First-principles data

| Formula | Symmetry | Case | Functional | Remark | Result |
|---|---|---|---|---|---|
| MgTiAg4 | #65 | - | HSE06 | - | density of states within about 0.2 eV of the Fermi energy 0.329 states/eV per atom; modulus of rigidity (Hill average) 34.10 GPa; polycrystalline Young's modulus (Hill) 91.69 GPa; Poisson's ratio (Hill) 0.344; polycrystalline longitudinal sound velocity 4.220 km s⁻¹; v_t (polycrystal) 2.056 km s⁻¹ |
| CrCu2ZnN | #123 | -4.5% biaxial strain in the (001) plane, other dimensions held | r²SCAN | - | density of states within about 0.2 eV of the Fermi energy 0.339 states/eV per atom; spin polarisation in the vicinity of the Fermi level 2.18 %; largest atomic spin magnetic moment 2.639 μB |
| ScPtAuCu | #47 | - | LDA | - | density of states within about 0.2 eV of the Fermi energy 0.727 states/eV per atom; average Fermi velocity 3.599 10⁵ m/s |
| Lu3NiGa2Ge3 | #189 | - | GGA-PBEsol | - | density of states within about 0.2 eV of the Fermi energy 0.475 states/eV per atom |
| Cr3Pd | #223 | - | GGA-PBEsol | doubtful | density of states within about 0.2 eV of the Fermi energy 1.446 states/eV per atom |
| Zr3MoC4 | #166 | - | HSE06 | - | density of states within about 0.2 eV of the Fermi energy 0.173 states/eV per atom |
| RuNi2Al3 | #164 | +1.5% biaxial strain in the (11-20) plane | LDA | - | density of states within about 0.2 eV of the Fermi energy 0.513 states/eV per atom |
| TiMoCN | R3m | at 6 GPa | TPSS | - | density of states within about 0.2 eV of the Fermi energy 0.382 states/eV per atom; average Fermi velocity 5.385 10⁵ m/s |
| Pd5AuC2 | C2 | on the lattice of NiPd5C2 | GGA-PBEsol | - | density of states within about 0.2 eV of the Fermi energy 0.315 states/eV per atom |
| Sc2PSe | #59 | +1.5% biaxial strain in the (001) plane | optPBE-vdW | - | density of states within about 0.2 eV of the Fermi energy 0.392 states/eV per atom; strain energy per atom 4.876 meV per atom; direction-averaged in-plane stress σ_ip (positive for tension) 2.609 GPa |
| ErRu2GaC | #63 | - | HSE12s | doubtful: the cells may be in different spin or electronic states, so their differences needn't come from the stated change | density of states within about 0.2 eV of the Fermi energy 0.433 states/eV per atom |
| MgLaAgGa2 | I-4m2 | on the lattice of MgLaAgSi2 | optB88-vdW | - | density of states within about 0.2 eV of the Fermi energy 0.468 states/eV per atom |